In-Ga-Zn oxide (amorphous, 3:2:1 metal atomic ratio), O atom (bonded to 2 In and 1 Zn; 3.25 Å from the defect) at interstitial H (charge -1; as a hydroxyl; nearest metals Ga at 2.4 Å, In at 2.8 Å, Zn at 2.9 Å, Zn at 3.0 Å and Ga at 3.6 Å); r2SCAN (remark: not checked against measurements; a learned potential made the glass; it may ionize in a larger cell; metals trap two of the electrons, and in HSE06 such forms are almost never as stable as charge +1; includes a lasting rearrangement of the glass; without the cell's charged background, about 0.2 eV higher per unit of positive charge; with the core hole its sign may differ); O 1s binding energy shift in the initial-state approximation, relative to the O mean in the pristine film -0.10 eV; initial-state chemical shift of the O 1s XPS binding energy from the same atom's defect-free value 0.10 eV
surface reaction SiH<sub>3</sub>CH<sub>3</sub>(ad) → CH<sub>3</sub>(ad) + SiH<sub>3</sub>(ad) on Si-terminated TaSi<sub>2</sub>(10-12) after deposition of 11.8 Si atoms/nm², simulation cell of 1.53 nm² in the surface plane; rev-vdW-DF2; r(C···Si) of the scissile bond in the transition structure 2.18 angstrom; magnitude of the imaginary vibrational wavenumber at the saddle point, slab kept rigid 280 cm^-1; q<sub>ads</sub>(TS), net Bader charge -0.10 e; E<sub>ZPE</sub>(TS) − E<sub>ZPE</sub>(IS) -0.03 eV
a-InGaO (In:Ga = 1:5), Ga atom (bonded to 5 O at 1.88 to 2.06 Å), quenched, defect-free, sample ID 5; r2SCAN (remark: such values missed their lab check; a learned potential made the glass); C_Q (e²qQ/h) of ⁷¹Ga 18.6 MHz; electric field gradient asymmetry parameter 0.88
low-density amorphous InGaZnO<sub>4</sub> (5.24 g/cm³), metal with a share of the trapped electrons at an O vacancy holding one H (charge -1; with two electrons trapped on metals); LAK ΔSCF on r²SCAN geometries (remark: not checked against measurements; a learned potential made the glass; without the cell's charged background, about 0.2 eV higher per unit of positive charge; some sites may ionize in a larger cell; most sites are probably less stable than at charge +1); average Zn 2p BE shift for the 3 sites with 2 O and 1 H nearest neighbors (vs. the Zn mean in the defect-free film) 0.36 eV; mean Zn 2p core-level binding-energy shift over the 7 sites bonded to 3 O (relative to the Zn mean in the defect-free film) -0.20 eV
heavily doped Ge (Fd-3m) with Se substituting for 0.781% of the host atoms (3.4×10²⁰ cm⁻³), non-SOC calculation, ordered array of neutral impurities, host at its undoped r2SCAN lattice constants, conduction band edge defined at L; LAK on r²SCAN geometries (remark: not checked against measurements; its carriers are neither clearly free nor bound); calculated change in E<sub>g</sub> with doping (host-like valence edge to host-like conduction edge) 0.013 eV
Si-Br acid hydrolysis of Si(SiH<sub>3</sub>)<sub>3</sub>-Br with H<sub>3</sub>O⁺ (halogen-etched Si cluster model, aqueous), 2 additional explicit water molecules, 1 M etchant, associative mechanism; ωB97M-V/SMD//B3LYP-D4 (remark: this method missed its lab check; in ωB97M-V/SMD it lies below a neighboring minimum, so is no barrier from that side; probably too high, as the hydronium must stay beside the bond); activation free energy from the separated reactants to the first transition state (Si–O bond formation) at 25 °C 52.8 kJ/mol
Al<sub>3</sub>Ni<sub>2</sub> (No. 164), vacancy-mediated Os diffusion, replacing nickel, with a nickel-site vacancy as its partner; RPBE on r²SCAN geometries (remark: the same calculation in r2SCAN missed its lab check); activation energy for diffusion with a frozen-in vacancy concentration 2.70 eV
aluminum nitride, Be–C complex (Be<sub>Al</sub>–C<sub>N</sub>), charge +1, spin 1/2, about Cs symmetry, nucleus: N with 4 Al at 1.85 to 1.91 Å, 3.16 Å from the atom with the most spin, mean of 2 alike; HSE06 (remark: this charge is never the stable one); nitrogen-14 hyperfine interaction tensor eigenvalue closest to zero 3.96 MHz; ¹⁴N HFC principal value A<sub>ii</sub> (second largest in magnitude) 3.99 MHz; largest-magnitude principal component of the nitrogen-14 hyperfine interaction 10.2 MHz; core-polarization contribution to the ¹⁴N isotropic hyperfine coupling constant -1.89 MHz